Simulation summary

Within DFT (PBEsol), the (100) surface of SrCaTi2O6 in I-42m (8.1 Å film) is found to have a mean distance to the nearest neighbour of 1.980 Å, a distance between the film's outermost nuclei of 7.316 Å and a shortest distance between two atoms of 1.759 Å. A sheet of NiBr2 in R-3m (1 layer) was studied in PBE+D3(BJ), where its mean distance to the nearest neighbour equals 2.533 Å, its height between the outermost atoms equals 2.829 Å and its lattice constant a equals 3.639 Å. Within DFT (PBEsol), Ga3P2As (010) in Imm2, orthorhombic (17.5 Å thin film) is found to have a mean distance to the nearest neighbour of 2.359 Å, a distance between the film's outermost nuclei of 16.01 Å and a shortest distance between two atoms of 2.328 Å. MoGeSi (010) in P2_1/m, monoclinic (3.4 Å thin film) was studied in DFT (PBE), where its mean distance to the nearest neighbour equals 2.471 Å, its distance between the film's outermost nuclei equals 1.966 Å and its shortest distance between two atoms equals 2.379 Å. Within DFT (PBEsol), OsSe2 (001) in Pa-3, cubic (8.9 Å thin film) is found to have a mean distance to the nearest neighbour of 2.397 Å, a distance between the film's outermost nuclei of 7.376 Å and a shortest distance between two atoms of 2.341 Å. Within DFT (PBEsol), the (11-20) surface of δ-WN in P-6m2 (5.7 Å film) is found to have a mean distance to the nearest neighbour of 2.092 Å, a distance between the film's outermost nuclei of 4.103 Å and a shortest distance between two atoms of 2.072 Å. A sheet of ordered Bi2Se1.5Te1.5 in P2/m, monoclinic (2-layer-thick film) was studied in PBE+D3(BJ), where its mean distance to the nearest neighbour equals 2.960 Å, its height between the outermost atoms equals 17.27 Å and its mean spacing of the layers equals 9.864 Å. Within DFT (PBEsol), ordered SnSe0.5Te0.5 (11-20) in R-3m, rhombohedral (6.5 Å thin film) is found to have a mean distance to the nearest neighbour of 2.926 Å, a distance between the film's outermost nuclei of 4.307 Å and a shortest distance between two atoms of 2.868 Å. Within DFT (PBE), the (11-20) surface of In5P3AsSb in R3m (8.7 Å film) is found to have a mean distance to the nearest neighbour of 2.610 Å, a distance between the film's outermost nuclei of 7.895 Å and a shortest distance between two atoms of 2.544 Å. Within PBE+D3(BJ), a sheet of ordered AlTe0.5Se0.5 in R3m, rhombohedral (3-layer-thick film) is found to have a mean distance to the nearest neighbour of 2.549 Å, a height between the outermost atoms of 21.61 Å and a mean spacing of the layers of 8.298 Å. LuYPCl (11-20) in R3m, rhombohedral (3.9 Å thin film) was studied in DFT (PBEsol), where its mean distance to the nearest neighbour equals 2.587 Å, its distance between the film's outermost nuclei equals 2.774 Å and its shortest distance between two atoms equals 2.562 Å. Within DFT-LDA, wurtzite BP (11-20) in P6_3mc, hexagonal (4.7 Å thin film) is found to have a mean distance to the nearest neighbour of 1.881 Å, a distance between the film's outermost nuclei of 3.383 Å and a shortest distance between two atoms of 1.859 Å. Within PBE+D3(BJ), a sheet of Sb4SeTe5 in Cm (2 layers) is found to have a mean distance to the nearest neighbour of 2.960 Å, a height between the outermost atoms of 17.40 Å and a mean spacing of the layers of 9.940 Å. CdZnPF (11-20) in P-6m2, hexagonal (6.1 Å thin film) was studied in DFT-LDA, where its mean distance to the nearest neighbour equals 2.252 Å, its distance between the film's outermost nuclei equals 4.393 Å and its shortest distance between two atoms equals 2.225 Å. hexagonal MnCoGe (11-20) in P6_3/mmc, hexagonal (6.1 Å thin film) was studied in DFT (PBE), where its mean distance to the nearest neighbour equals 2.442 Å, its distance between the film's outermost nuclei equals 4.466 Å and its shortest distance between two atoms equals 2.366 Å. ordered In0.4Ga0.6As (100) in C2, monoclinic (9.2 Å thin film) was studied in DFT (PBEsol), where its mean distance to the nearest neighbour equals 2.544 Å, its distance between the film's outermost nuclei equals 7.771 Å and its shortest distance between two atoms equals 2.443 Å.